[vdW-DF2] Co2GeMn2Si in P-6m2, (11-20) surface plane, d_slab = 7.9 Å: density of states N(E) averaged over approximately EF ± 0.2 eV = 0.933 states/eV per atom, spin polarization near the Fermi level = -6.90 %, max. atomic spin moment ms = 2.392 Bohr magnetons
[HSE06] C2CrNb2W in P4mm, (110) surface plane, d_slab = 4.4 Å (remark: doubtful): density of states N(E) averaged over approximately EF ± 0.2 eV = 0.456 states/eV per atom
[r2SCAN] GeRhY in Pnma, (110) surface plane, d_slab = 5.4 Å: density of states N(E) averaged over approximately EF ± 0.2 eV = 0.579 states/eV per atom
[r2SCAN+SOC] Ca5ZnPb3 in P63/mcm, (10-10) surface, 8.1 Å film: density of states N(E) averaged over approximately EF ± 0.2 eV = 0.756 states/eV per atom
[HSE12s] Ir2TaZr in P4/mmm, (110) surface plane, d_slab = 8.4 Å: density of states N(E) averaged over approximately EF ± 0.2 eV = 0.731 states/eV per atom
[r2SCAN] InTi3, film, in (001) orientation,, ~10 Å slab cut parallel to {10-10} of the hexagonal parent structure, with Ga occupying the outermost In sites: density of states N(E) averaged over approximately EF ± 0.2 eV = 1.033 states/eV per atom
[HSE06] Sc2SeSi in Cmcm, (010) surface plane, d_slab = 10.4 Å: density of states N(E) averaged over approximately EF ± 0.2 eV = 0.326 states/eV per atom
[PBEsol] HfIrPdSc in F-43m, (110) surface plane, d_slab = 4.6 Å: density of states N(E) averaged over approximately EF ± 0.2 eV = 0.777 states/eV per atom
[PBEsol] NiHfAs2, (100) film, about 10 Å thick (on the ordered crystal's own axes), with Sb for the outermost As: density of states N(E) averaged over approximately EF ± 0.2 eV = 0.667 states/eV per atom
[r2SCAN+D3(BJ)+SOC] D024 Pt3Zr in P63/mmc, (0001) surface plane, d_slab = 16.2 Å: density of states N(E) averaged over approximately EF ± 0.2 eV = 0.385 states/eV per atom
[optB88-vdW] AuPtW in P4/nmm, (100) surface plane, d_slab = 9.7 Å: density of states N(E) averaged over approximately EF ± 0.2 eV = 0.578 states/eV per atom
[PBEsol] C2OZr3 in C2/m, (010) surface plane, d_slab = 14.7 Å: density of states N(E) averaged over approximately EF ± 0.2 eV = 0.345 states/eV per atom
[PBEsol] Ca6NiSb2 in P-62m: density of states N(E) averaged over approximately EF ± 0.2 eV = 0.684 states/eV per atom, Voigt–Reuss–Hill shear modulus = 22.17 GPa, VRH Young's modulus = 55.81 GPa, second-order elastic constant C11 = 68.82 GPa, second-order elastic constant C12 = 25.46 GPa, second-order elastic constant C13 = 23.78 GPa
[r2SCAN] AuPd4Sc5 in P4/mmm, (101) surface plane, d_slab = 12.8 Å: density of states N(E) averaged over approximately EF ± 0.2 eV = 0.656 states/eV per atom
[PBEsol] C4HfW2Zr in C2/m, (010) surface plane, d_slab = 6.3 Å (remark: doubtful): density of states N(E) averaged over approximately EF ± 0.2 eV = 0.473 states/eV per atom
[EV93] B2IrNi3, film, in (100) orientation,, parent-cubic {111} orientation, with a thickness of about 11 Å: density of states N(E) averaged over approximately EF ± 0.2 eV = 0.522 states/eV per atom